{"formula": "In4PAs3", "sg": "P3m1", "xc": "GFN1-xTB (tight binding)", "C44 [GPa]": 12.44, "Hill-averaged Poisson ratio": 0.374, "Vickers hardness predicted by an empirical model [GPa]": 2.337, "longitudinal acoustic velocity (polycrystalline average) [km/s]": 3.790, "aggregate shear-wave velocity V_S [km/s]": 1.698, "Debye temperature from elastic constants [K]": 188.6}
{"formula": "CaCdZnS3", "sg": "P3m1", "xc": "MACE-MPA-0 (machine-learned potential)", "C44 [GPa]": 1.33, "Hill-averaged Poisson ratio": 0.428}
{"formula": "RuCoNiSi6", "sg": "I4mm", "xc": "SevenNet-l3i5 (machine-learned potential)", "C44 [GPa]": 58.49, "Hill-averaged Poisson ratio": 0.414, "longitudinal acoustic velocity (polycrystalline average) [km/s]": 6.414, "aggregate shear-wave velocity V_S [km/s]": 2.461, "Debye temperature from elastic constants [K]": 347.3}
{"formula": "L10 NiPt", "sg": "P4/mmm", "xc": "SevenNet-0 (machine-learned potential)", "C44 [GPa]": 98.21, "Hill-averaged Poisson ratio": 0.364, "longitudinal acoustic velocity (polycrystalline average) [km/s]": 4.594, "aggregate shear-wave velocity V_S [km/s]": 2.123, "Debye temperature from elastic constants [K]": 299.8}